Computed values

At the r2SCAN meta-GGA level, the (010) face of orthorhombic Au2Ag6Sb in Immm (13.0-Å-thick slab) shows a mean distance to the nearest neighbour of 2.840 Å, a distance between the film's outermost nuclei of 11.53 Å and a shortest distance between two atoms of 2.791 Å.